| formula | system | theory | remark | ¹¹⁵In quadrupole coupling C_Q (eQV_zz/h) [MHz] | quadrupolar asymmetry parameter η_Q |
|---|---|---|---|---|---|
| a-InGaZnO4 obtained at a quenching rate of 270 K ps⁻¹ | In atom (bonded to 5 O at 2.06 to 2.27 Å), defect-free, quenched sample 2 | DFT-r2SCAN | such values missed their lab check, which had only other elements; a learned potential made the glass | 420 | 0.56 |